Simulation summary

[PBEsol] B3Cd5FO9 (Cm), point defect V_Cd^0 (next to 6 O), 36-atom supercell, referenced to the pure elements: defect formation energy = 4.4 eV
[PET-OMat-S (machine-learned potential)] ordered Mg0.125Cd0.875Te (Fmm2), point defect V_Te^0 (site 3 of 4), 32-atom supercell, referenced to the pure elements: defect formation energy = 2.5 eV
[PBEsol] Y2Ni2Cu3 (C2/m), neutral Cu-on-Ni antisite, 28-atom cell, from the pure elements: defect formation energy = 0.2 eV
[r2SCAN] ordered MgGa4.5Al0.5 (P4/mmm), point defect V_Ga^0 (site 1 of 4), 24-atom supercell, referenced to the pure elements: defect formation energy = -0.1 eV
[r2SCAN] intermetallic Pd6Ag5Sn (P2/m), point defect Pd_Ag^0 (next to 4 Ag and 8 Pd), 24-atom supercell, referenced to the pure elements: defect formation energy = 0.2 eV
[r2SCAN] Y4PtGa3 (P1), neutral Ga-on-Y antisite (next to 3 Ga and 4 Pt), 32-atom cell, from the pure elements: defect formation energy = 1.9 eV
[WC] K2S4SbY (P2/m), point defect V_S^0 (next to 2 Sb and 1 Y), 32-atom supercell, referenced to the pure elements (remark: doubtful: it includes the strain energy of another functional's geometry): defect formation energy = 3.0 eV
[PBEsol] intermetallic Co2Ni3Cu2 (I4mm), point defect V_Co^0 (next to 4 Co and 8 Ni), 35-atom supercell, referenced to the pure elements: defect formation energy = 1.8 eV
[LDA] titanium tin platinum selenide (TiSnPt2Se8) (C2/m), point defect Sn_i^0, 24-atom supercell, referenced to the pure elements (remark: doubtful: it includes the strain energy of another functional's geometry): defect formation energy = 0.1 eV
[vdW-DF-cx] H6LiNaSi (P312), point defect V_Li^0, 72-atom supercell, referenced to the pure elements (remark: doubtful: it includes the strain energy of another functional's geometry): defect formation energy = 3.4 eV
[PET-MAD-S 1.6 (machine-learned potential)] titanium zirconium carbide (Ti4Zr2C5) (R-3m), point defect Zr_Ti^0 (site 1 of 2), 33-atom supercell, referenced to the pure elements: defect formation energy = 0.3 eV
[PBEsol] intermetallic TiTa3 (P4/mmm), point defect V_Ta^0 (next to 4 Ta and 4 Ti), 32-site supercell, μ_Ti at the Ti-rich limit: defect formation energy = 2.6 eV